## clean (0001) surface of ruthenium, Si atom (bonded to H and 3 N) of intact adsorbed SiH(NMe2)3, 0.99 nm⁻² coverage
r2SCAN ΔSCF on r2SCAN+rVV10 geometries results
remark: its lab check passed, but had no case like this; at best metastable, as a reacted form is lower
Si 2p3/2 core-level binding energy (CLBE, Fermi-level reference, aligned to one measured peak): 102.18 eV

## amorphous TiO2 with 4.1 OH per nm², reaction Mo(CO)6 → Mo(CO)5* + CO, 1.46 nm² cell, gas at 10 Pa
transition-state theory on optB88-vdW//r2SCAN+rVV10 results
remark: not checked against measurements; one patch of a glass that a learned potential made
decadic logarithm of the rate constant for release of the gaseous product from the surface in s⁻¹ at 250 °C: 12.9

## gas-phase reaction VPh4 → VPh3 + Ph
a collision-limit estimate on r2SCAN-D4//PBE0-D3(BJ) results
remark: not checked against measurements
upper-bound log10 k(p→∞) at 200 °C, with k in s⁻¹: -9.4
upper-bound log10 k(p→∞) at 300 °C, with k in s⁻¹: -4.3
upper-bound log10 k(p→∞) at 400 °C, with k in s⁻¹: -0.7

## AlN(0001) surface with 75% of the surface Al sites terminated by OH and 25% by H2O, band of the O-H stretch of hydrogen-bonded OH2 bonded to Al (the 4th highest in wavenumber of 6 such; one mode per cell), cell covering 1.0 square nanometres
r2SCAN+rVV10 results
remark: the slab has an unscreened polarization field
mean length of the bonds involved in the stretch: 1.018 Å
H···O hydrogen-bond length: 1.68 Å

## F_O defect in amorphous InGaZnO4, mean over 5 sites with 1 In + 1 Ga + 1 Zn around the replaced O
HSE06 results
remark: a learned potential made the glass; not checked against measurements; some sites trap no further electrons; some of its traps are shallow in r2SCAN, and may ionise in a larger cell
transition level ε(+/−) measured down from the CBM: -0.91 eV

## α-quartz SiO2 [No. 154], Al replacing Si (Al_Si), defect charge of -1
r2SCAN results
average Bader charge of 4 O atoms 1.7 Å from the defect center: -1.61 e
average Bader charge of 4 Si atoms 3.1 Å from the defect center: 3.22 e
average Bader charge of 3 O atoms 3.5 Å from the defect center: -1.62 e
average Bader charge of 3 O atoms 3.6 Å from the defect center: -1.62 e
Bader charge on a single O atom at 4.0 Å from the defect centre: -1.62 e

## Ge + Ru system (two neutral atoms in free space), lowest potential curve found, separated-atom asymptote set to zero
scalar-relativistic LDA results
remark: not checked against measurements
interatomic potential at 0.3 Å: 8814.2 eV
interatomic potential at 0.35 Å: 5895.4 eV
interatomic potential at 0.4 Å: 4090.0 eV
interatomic potential at 0.45 Å: 2952.9 eV
interatomic potential at 0.5 Å: 2136.8 eV
interatomic potential at 0.6 Å: 1117.7 eV

## dissociation of adsorbed cyclo[CH(CH2CH3)CH2CH2CH2CH2] into cyclo[C(CH2CH3)CH2CH2CH2CH2]* and H* on Co(0001)
harmonic transition-state theory on r2SCAN+rVV10//rev-vdW-DF2 results
remark: the same calculation in rev-vdW-DF2 missed its lab check on barriers
lg(k_fwd/s⁻¹) at 200 °C: 1.2
lg(k_fwd/s⁻¹) at 300 °C: 3.1
lg(k_fwd/s⁻¹) at 400 °C: 4.4
log10(k_rev/s⁻¹) at 300 °C, per site at unit coverages: 8.1
log10 of the reactive sticking probability at 300 °C: -6.2

## hydroxylated α-Al2O3(0001) (15.3 bridging OH/nm²), band of the Al-O stretch of OH bonded to two Al (mixed with the bend of OH bonded to two Al; 2 modes per cell) at the reacting site after the step O-H* + O-MoF5* → (O)2MoF4* + HF (earlier: MoF6 binds at O-H and loses F as HF), cell covering 1.4 square nanometres
PBEsol results
remark: not checked against measurements; the product may have lower forms; less sure, as it couples to atoms that were held
IIR per cell (E ⊥ surface): 13 km/mol

## NiAl(110)/WC-type TaN(0001) CSL heterointerface (Ta-terminated TaN) with interstitial O, A = 1.51 nm² per solute, coincidence lattice of 13:20 surface meshes, azimuthal rotation 16.1°, TaN strained by 1.5% and -0.6%
r2SCAN results
remark: not checked against measurements; an idealized interface, with no sites tried inside the TaN; the host has moments that may be an artifact; the conductor would break within itself first
E_seg^FS, interstitial solute from bulk NiAl to the TaN fracture surface (negative = bound): -5.17 eV

## one B atom on pristine 2D SiO2 (freestanding hexagonal bilayer)
r2SCAN+rVV10 results
zero-point correction to the barrier to pass through the sheet from where it lands: 0.00 eV

## wurtzite AlN alloyed with Mg and Si at 25% and 25% of the cation sites, respectively, 0 GPa, one Al24Mg12Si12N48 quasirandom supercell, lowest of the unconstrained ferroelectric switching paths found, 48 formula units
r2SCAN+rVV10 results
VTS per cation: 21.41 Å³
lattice parameter ratio c/a of the transition-state structure: 1.616
calculated electronic band gap (at the transition state): 2.9 eV

## monoclinic HfO2 [P21/c], N on O's site next to interstitial H, charge 0, on the O site with 3 Hf at 2.04 to 2.14 Å
r2SCAN results
Bader charge on a single O atom at 3.0 Å from the defect centre: -1.36 e
average Bader charge of 2 Hf atoms 3.2 Å from the defect center: 2.65 e
Bader charge on a single O atom at 3.2 Å from the defect centre: -1.29 e
Bader charge on a single O atom at 3.3 Å from the defect centre: -1.29 e
Bader charge on a single O atom at 3.5 Å from the defect centre: -1.35 e

## monoclinic ZrO2 [P21/c], vacancy of Zr, net spin 0 μB at charge -2 and 1 μB at charge -3, in a metastable form at charge -3
HSE06 results
remark: one charge is never the lowest (negative U); the carrier changes its orbital on the way; one vibration describes it poorly; the host also self-traps holes; such barriers missed their lab check, and real ones can be far lower
Eb,p (classical, CC diagram, q = -3 before capture): 0.45 eV

## H interstitial at the Σ9 (221)[1-10] symmetric tilt GB of NiAl (CsCl structure), solute coverage of 1.35 nm⁻²
r2SCAN results
remark: a lower structure may exist
closest H-Ni approach: 1.60 Å
solute-induced expansion normal to the boundary (relative to the clean boundary): 0.03 Å

## amorphous Si3N4 with 4.3 NH2 and 4.3 NH per nm², reaction N-H* + HfCp(NMe2)3 → N-Hf(C5H5)(NMe2)2* + HNMe2 (HfCp(NMe2)3 = (cyclopentadienyl)tris(dimethylamido)hafnium) at a full inhibitor layer of 1,2,4-triazole (bound by triazole + NH2* → C2H2N3* + NH3; 3.4 per nm²), less one molecule per cell,, 1.16 nm² cell
r2SCAN+rVV10 results
remark: an unconfirmed saddle; one patch of a glass that a learned potential made; the slab has a lower form
partial charge of the reacting H atom at the transition state from Bader analysis: 0.40 e
partial charge of the reacting Hf atom at the transition state from Bader analysis: 2.35 e

## orthorhombic Pca2_1 HfO2:Al (6.25% of cation sites) with compensating vacancies on 1.56% and additional uncompensated vacancies on 3.12% of the O sites, zero external stress, random alloy modelled by one Hf30Al2O61 SQS
HSE06 results
remark: not checked against measurements
VRH bulk modulus: 211 GPa
Hill-averaged shear modulus: 101 GPa

## BaGa4 [I4/mmm], r2SCAN structure
LAK results
Sharvin conductance per unit area through the (001) plane: 0.255 ×10¹⁵ S/m²
Sharvin conductance per unit area through the (100) plane: 0.415 ×10¹⁵ S/m²
Sharvin conductance per unit area through the (110) plane: 0.364 ×10¹⁵ S/m²
Sharvin conductance per unit area through the (101) plane: 0.399 ×10¹⁵ S/m²
Sharvin conductance per unit area through the (111) plane: 0.360 ×10¹⁵ S/m²

## the gas-phase reaction Si(CH3)3(N(CH3)2) + Si(OH)(CH3)(OSiH3)2 → Si(CH3)(OSiH3)2(OSi(CH3)3) + HN(CH3)2, second reactant: a molecular model of a silanol beside a methyl; surface modeled: a low-k organosilicate
ωB97X-D3(BJ) results
entropy change from separated reactants to the transition state on the singlet potential energy surface at 298 K and 1 bar: -227.5 J/(mol K)
ZPE correction to the singlet barrier height measured from the isolated reactants: 13.4 kJ mol⁻¹

## Ru→Al substitution (Ru in place of Al) at the Σ3 (112)[1-10] symmetric tilt GB in CsCl-structure RhAl, replacing Al at the most compressed boundary site, coverage of one solute atom per 0.87 nm²
r2SCAN results
remark: not checked against measurements; a lower, rearranged form isn't counted
E_seg vs. substitutional solute in bulk RhAl (E_seg < 0: segregation favored): -0.16 eV

## carbon-depositing step COH* → OH* + C* on mixed nickel/silicon-terminated NiSi(111)
harmonic transition-state theory on r2SCAN+rVV10//rev-vdW-DF2 results
remark: the same calculation in rev-vdW-DF2 missed its lab check on barriers; the surface itself rearranges
log10(k_rev/s⁻¹) at 300 °C, per site at unit coverages: -5.5

## bare W(110) versus methylated amorphous SiO2 (a model of SiOCH), with 2.8 Si-CH3 and 1.4 OH per nm², initial uptake of bis(ethylcyclopentadienyl)ruthenium after the inhibitor acetic acid (100 Pa; a layer with a one-molecule gap in each cell wherever it stays, which leaves SiOCH with none), precursor at 10 Pa
transition-state theory on r2SCAN+rVV10 (no better than guessing on published processes) results
remark: this method missed its lab check on sticking probabilities; first steps on ideal surfaces, not a film's selectivity; one patch of a glass that a learned potential made; the limits are for a further step that takes 1 s or no time; the slab may have a lower form; this approach missed its lab check on selectivity; uptake on SiOCH may be too high; uptake on W(110) is rough
lower bound on log10(r_uptake on W(110) / r_uptake on SiOCH) at 150 °C: 1.2
upper bound of log_10(r_W(110)/r_SiOCH), r = uptake rate, at 150 °C: 5.1

## As diffusion along the Σ9 (221)[1-10] symmetric tilt grain boundary in fcc Cu
r2SCAN results
remark: this method missed its lab check
Q = E_f + Em along [1-10] (E_f = 0 if no defect must form): 0.89 eV
Q = E_f + Em along [11-4] (E_f = 0 if no defect must form): 1.17 eV
activation energy difference relative to bulk diffusion, along the easiest direction: -0.75 eV
activation energy in the easiest direction minus the bulk value, plus the segregation energy: -1.20 eV

## bare rhodium(111), aniline adsorbed, 0.99 nm² slab cell, gas phase at 10 Pa
transition-state theory on optB88-vdW//r2SCAN+rVV10 results
remark: not checked against measurements; its electronic state is in doubt; r2SCAN+rVV10's magnetism here may be an artefact
log10 of the equilibrium fractional coverage of the molecular (non-dissociated) precursor state at 250 °C, ignoring its reactions: 0.0